Formula & Space group & System & Functional & Remark & Result \\
\hline
CaCu$_{2}$Te$_{2}$ & P$\bar{3}$m1 & - & LDA+U & - & directionally averaged hole effective mass (harmonic mean) 0.223 mₑ \\
Co$_{9}$CrV$_{2}$ & P4/mmm & - & MACE-MPA-0 (machine-learned potential) & - & average volume per atom 11.0 A^3/atom \\
chalcopyrite silver aluminum selenide & - & +1.6% uniaxial strain along [110] & DFT-HSE06 & - & average transverse strain -0.534 % \\
LiPd$_{2}$Pt & P4/mmm & on the lattice of MgPtPd2 & DFT-PBEsol & - & single-crystal elastic constant C13 98.16 GPa; single-crystal elastic constant C33 166.2 GPa; single-crystal elastic constant C44 72.15 GPa; isotropic Poisson ratio (VRH) 0.309; polycrystalline longitudinal sound velocity 3.949 km/s; polycrystalline shear wave velocity 2.078 km/s \\
InO$_{8}$ScTa$_{2}$ & P2 & - & vdW-DF & - & effective mass of electrons 1.38 mₑ \\
pyrite-type GeN2 & Pa-3 & -3% uniaxial strain along [111], other dimensions held & evGW@r2SCAN & - & strong-absorption onset (α = 10 μm⁻¹) 5.706 eV; R at 589 nm 16.64 %; real part of the complex refractive index at 589 nm 2.378; imaginary part of the refractive index at 589 nm 0.000; real part of the complex refractive index at 193 nm 2.935; imaginary part of the refractive index at 193 nm 0.428 \\
MgCu2-type lanthanum dialuminide & - & - & DFT-r2SCAN & - & average volume per atom 22.4 A^3/atom \\
HgIn$_{2}$Pt$_{3}$ & P4/mmm & +4.5% biaxial strain in the (001) plane & DFT-r2SCAN & doubtful & energy relative to the unstrained structure 5.044 meV/atom \\
Hf2MnCo3 & P63/mmc & - & PET-OMat-S (machine-learned potential) & not the ground state & single-crystal elastic constant C44 52.42 GPa; isotropic Poisson ratio (VRH) 0.314; polycrystalline longitudinal sound velocity 4.577 km/s; polycrystalline shear wave velocity 2.386 km/s; θ$_{D}$ from elastic constants 332.5 K \\
Al$_{4}$C$_{4}$FeMnMo$_{6}$ & Cm & +2.4% uniaxial strain along [010], other dimensions held & DFT-HSE06 & - & computed bandgap energy 0.00 eV \\
CoPtRhTa & Pmmm & -1% uniaxial strain along [001] & DFT-PBEsol & - & net magnetic moment μ 0.17 μ_B/atom \\
PdSi$_{2}$V$_{2}$ & P4/mbm & - & DFT-PBEsol & - & average volume per atom 13.3 A^3/atom \\
Pb3O2Br2 & C2/m & - & DFT-r2SCAN & doubtful & effective mass of electrons 0.41 mₑ \\
Ca3Ni8Sn & R3m & at 5 GPa & DFT-r2SCAN & - & average DOS within approximately ±0.4 eV of the Fermi level 0.746 states/eV per atom \\
AsW & P4/nmm & - & DFT-r2SCAN & - & crystal density 13.67 g cm⁻³; mean NN distance 2.562 Å; unit-cell edge length a 3.270 Å; length of lattice vector c 5.879 Å; mean As-site bond distance (CN = 14) 2.923 Å \\
O$_{6}$Sb$_{2}$Sn & C2/c & -2.4% biaxial strain in the (001) plane, other dimensions held & DFT-r2SCAN & - & mean NN distance 1.960 Å; minimum first-shell coordination distance d$_{min}$ of O 1.888 Å; largest O–ligand distance in the first coordination shell 2.074 Å \\